Calculated properties

An O atom (neighbours Ga at 1.88 Å (which has 4 O), In at 2.08 Å (5 O), Zn at 2.28 Å (5 O), In at 2.36 Å (6 O)) in a-InGaZnO$_{4}$ model prepared by cooling at 270 K/ps (no defects, quench #7, broadening = 1 eV, energy calibrated to expt. ZnO peak) was studied in r2SCAN with a full core hole (remark: such values missed their lab check; a learned potential made the glass), where its O K-edge absorption threshold (taken at a cross-section of 0.25 Mb) equals 531.69 eV, its centroid energy of the O K-edge absorption spectrum between 528 and 548 eV equals 538.41 eV, its energy position of peak 1 of 3 in the O K-edge X-ray absorption near-edge structure equals 533.9 eV, its O K-edge absorption peak energy (2nd of 3 peaks) equals 537.1 eV and its O K-edge XANES peak position (peak 3 of 3) equals 540.1 eV.
Within LAK on r2SCAN geometries, a Zn atom (neighbours O at 1.92, 2.00 and 2.09 Å; H at 1.67 Å; nearest metal Zn at 2.87 Å; 1.67 Å from the defect) at an O vacancy holding two H (charge +2; as one H on metal and a hydroxyl; the missing O was bonded to 4 Zn; nearest metals Zn at 1.9 Å, Zn at 1.9 Å, Zn at 2.3 Å, Zn at 2.9 Å and Zn at 3.1 Å) in amorphous Ga-Zn oxide (Ga:Zn = 1:5) (remark: such values missed their lab check; a learned potential made the glass) is found to have a ⁶⁷Zn C_Q of 19.4 MHz and an electric field gradient asymmetry parameter of 0.24.
An O atom (bonded to 3 In and 1 Zn; 2.82 Å from the defect) at interstitial H (charge -1; as H on metal; nearest metals In at 1.8 Å, In at 1.8 Å, In at 3.2 Å, In at 3.5 Å and In at 3.6 Å) in a-InZnO (In:Zn = 2:1) was studied in DFT-r2SCAN (remark: not checked against measurements; a learned potential made the glass; usually not the lowest form at this charge; includes a lasting rearrangement of the glass; without the cell's charged background, about 0.2 eV higher per unit of positive charge; with the core hole its sign may differ), where its ΔE$_{B}$(O 1s, initial state) with respect to the pristine-film O average equals -0.11 eV and its O 1s binding energy shift in the initial-state approximation, relative to the same atom without the defect equals 0.00 eV.
gaseous CrF4 (name: chromium tetrafluoride) was studied in binary-encounter-Bethe (BEB) theory on G0W0 levels//ωB97X-D3(BJ) (remark: not checked against measurements), where its electron-impact ionization rate constant (Maxwellian EEDF, T$_{e}$ = 2 eV) equals 1.9e-17 m³/s, its electron-impact ionization rate constant (Maxwellian EEDF, T$_{e}$ = 3 eV) equals 3.3e-16 m³/s, its electron-impact ionization rate constant (Maxwellian EEDF, T$_{e}$ = 5 eV) equals 3.9e-15 m³/s and its electron-impact ionization rate constant (Maxwellian EEDF, T$_{e}$ = 10 eV) equals 3.1e-14 m³/s.